Computed values

Calculations on GaB3N3As in Cm (external pressure of 4 GPa) with r²SCAN yield a calculated direct band gap of 0.631 eV. Calculations on SnMoTe4 in P2/m with GGA-PBEsol yield a N(E) within ~0.2 eV of EF of 0.656 states/eV per atom. Calculations on NbSF2 in P4/mmm with MS2 yield a N(E) within ~0.2 eV of EF of 0.472 states/eV per atom and an average vF of 4.892 10⁵ m/s. Calculations on TaNbMoP3 in P-6 with PET-OMAD-S (machine-learned potential) yield a shear modulus (VRH average) of 110.4 GPa, a Young's modulus E in the Hill approximation of 278.9 GPa, an elastic stiffness c11 of 269.4 GPa, an elastic stiffness c12 of 121.3 GPa, an elastic stiffness c13 of 158.7 GPa and an elastic stiffness c33 of 398.7 GPa. With GGA-PBE, we obtain for ZrCo6Ge6 in P6/mmm a max. atomic spin moment ms of 0.000 μB. Calculations on cubic KBH4 in F-43m with WC yield an electron effective mass of 0.65 m_e. With GGA-PBE, we obtain for FeSi in Pm-3m (remark: doubtful) a N(E) within ~0.2 eV of EF of 0.190 states/eV per atom and an average vF of 2.380 10⁵ m/s. Calculations on MgSnSSe in R3m with HSE06@PBE yield a calculated band-gap energy of 0.92 eV. With PET-OMat-S (machine-learned potential), we obtain for ordered Ta0.5Nb0.5Ru in P4mm (+4.5% (110) biaxial strain) a volume of 16.6 Å^3/atom. Calculations on ordered Ba0.5Sr0.5HfO3 in Pmm2 with PBE+rVV10L (remark: doubtful) yield a directionally averaged hole effective mass (harmonic mean) of 1.234 m_e. Calculations on a sheet of BiSbSTe2 (-1% in-plane biaxial strain) with HSE yield an IP of 5.42 eV. Calculations on Ta2CSi in R-3m with optB86b-vdW (remark: doubtful: it includes the strain energy of another functional's geometry) yield a formation energy of -0.39 eV per atom.